Calculated properties

Calculations on trigonal Tl4VSnF12 (P-3m1) with DFT-LDA (remark: doubtful) yield a density of states within about 0.4 eV of the Fermi level of 0.212 states/eV per atom and a spin polarisation near the Fermi level of 99.40 %.
Calculations on orthorhombic Ag12Sn3Sb (Pmm2) (-3% uniaxial strain parallel to [100]) with r2SCAN meta-GGA yield a density of states within about 0.4 eV of the Fermi level of 0.242 states/eV per atom, an energy relative to the unstrained cell of 4.474 meV/atom and a uniaxial stress, positive in tension of -2.612 GPa.